First-principles data

Na2CaGeCl6 (R3), at 0.5 GPa by HSE06 → calculated E_gap 5.07 eV